We ran GGA-PBE on the (110) face of Ga₄GeS₈ (C2/m) (7.0-Å-thick slab) (remark: doubtful: the cells may differ in a second way, such as a distortion that only some of them made, so their differences needn't come from the stated change) and found that its CBM depth below vacuum is 4.50 eV.

When the (010) face of CoFe (Imma) (7.9-Å-thick slab) is calculated with GGA-PBEsol, the magnetic moment per atom is 2.22 Bohr magnetons per atom.

When a neutral H interstitial in theta-Al2Cu (I4/mcm) (24-atom cell, Al-rich) is calculated with PBE+D4 (remark: doubtful: it includes the strain energy of another functional's geometry), the ΔEf is 0.21 eV.

When the (010) surface of ScNbSi2 (Pmn21) (13.9 Å film) is calculated with GGA-PBE (remark: doubtful: the gap is so narrow that the bands may be crossed or inverted), the calculated electronic band gap is 0.13 eV.

We ran GGA-PBE on the (110) surface of 3C-SiC (F-43m) (10.8 Å film, hydrogen-capped) and found that its CBM depth below vacuum is 3.26 eV.

We ran LDA on bismuth on the molybdenum site (Bi_Mo) in WMoS₄ (P-6m2) (on 1 of 4 sublattice sites) (remark: doubtful: it includes the strain energy of another functional's geometry) and found that its ΔE_sub is 6.64 eV.

When CdAsP (I212121) is calculated with GGA-PBEsol, the highest Γ-point phonon frequency of the simulation cell is 363.9 cm-1 and the formation energy referenced to the I4122 phases of CdAs₂ and CdP₂ is 21.95 meV atom⁻¹.

We ran GGA-PBE on the (100) surface of HgZn4Se4Te (Imm2) (6.3 Å film) and found that its surface energy is 0.27 J m-2.

When sulfur on the antimony site (S_Sb) in rock-salt yttrium monoantimonide (Fm-3m) (on 1 of 16 sublattice sites) is calculated with GGA-PBEsol, the density of states within about 0.4 eV of the Fermi energy is 0.181 states/eV per atom.

We ran r²SCAN on the (010) face of InAl₂AsSb₂ (Cm) (6.6-Å-thick slab) and found that its average distance from each atom to its closest neighbor is 2.556 Å, its slab thickness between the outermost nuclei is 5.076 Å and its min. internuclear distance is 2.419 Å.

We ran GGA-PBEsol on a (10-10)-oriented film of CdSe (cadmium(II) selenide) (thickness ~15 Å, Te replacing the outermost Se atoms) and found that its average distance from each atom to its closest neighbor is 2.640 Å, its separation of the outermost nuclei along the surface normal is 13.55 Å and its shortest interatomic distance between a substituted site and the remainder of the film is 2.689 Å.

We ran GGA-PBE on cobalt on the aluminum site (Co_Al) in WAlN₂ (P3m1) (dopant: Co, 11.1%) and found that its density of states within about 0.4 eV of the Fermi energy is 0.479 states/eV per atom.

We ran PBE+D3(BJ) on a 2D slab of 3R-niobium(IV) sulfide (1-layer) and found that its vacuum work function is 6.03 eV.

We ran GGA-PBE on a neutral silicon-on-carbon antisite (Si_C) (site 2 of 2) in Si₂CGe (P3m1) (32-atom simulation cell) (remark: doubtful) and found that its density of states within about 0.4 eV of the Fermi energy is 0.144 states/eV per atom.

In experiments on Al0.5In0.5N (alloy, wurtzite, P63mc), the optical gap is 2.56 eV (film, sputtered on sapphire, degenerate n-type 10^20-10^21 cm-3, Burstein-Moss shifted). We ran revPBE on O substituting for N (next to 3 Al and 1 In) in InAlN2 (P3m1) (1 in 18) and found that its calculated maximum bandgap in the neighbourhood of the Fermi energy is 0.831 eV and its calculated energy gap between occupied and unoccupied states is 0.000 eV.

We ran r²SCAN on the (10-10) face of HfZr₂N₃ (P-3m1) (8.4-Å-thick slab) and found that its vacuum work function is 3.75 eV.